DFT results

* TiIrCoAl (space group #216): hybrid DFT (HSE06) bulk modulus B 200 GPa
* CdZrCu4 (space group #216): DFT (PBEsol) bulk modulus B 147 GPa
* CuCdI3 (space group C2/m): HSE06+D3(BJ) bulk modulus B 25 GPa
* Cd2Hg2ZnS5 (space group #44): PET-OMat-S (machine-learned potential) bulk modulus B 54 GPa
* Lu2Ru3Pt (space group #166): SevenNet-0 (machine-learned potential) bulk modulus B 195 GPa
* CaNbNO2 (space group I4cm): DFT (PBEsol) bulk modulus B 151 GPa
* Ni2Fe3 (space group #71): DFT (PBEsol) bulk modulus B 189 GPa [measured: Fe0.60Ni0.40 (alloy, Fm-3m): bulk modulus = 129 GPa (paramagnetic-state modulus)]
* Rb4AuBr2Cl (space group #10): DFT (PBEsol) bulk modulus B 14 GPa